Calculated properties

| Crystal | Symmetry | Method | CIE L* | CIELAB a* | b* coordinate in CIELAB colour space | Metric chroma C*$_{ab}$ |
|---|---|---|---|---|---|---|
| Ca$_{4}$PtBiO | #107 | r2SCAN+rVV10 | 66 | -1 | -2 | 3 |
| Pd$_{2}$CuZn$_{8}$ | #2 | r2SCAN | 84 | -1 | 4 | 4 |
| Mg$_{3}$Pd$_{2}$Ga | #227 | r2SCAN | 85 | 0.00 | 4 | 4 |
| LaY$_{2}$Rh$_{9}$ | #166 | r2SCAN | 85 | 1 | 5 | 5 |